Computed values

crystal, symmetry, method, result
B₃Cd₂Ti₂, R-3m, r²SCAN+rVV10, cell volume per atom 12.4 Å3/atom
InS₆Zr₃, P-31m, r2SCAN, ρ 3.57 g/cm³; E_hull (compound itself excluded from the hull) 11 meV atom⁻¹; E_coh per atom 5.31 eV per atom; total density of states (TDOS) at EF 0.35 per eV per atom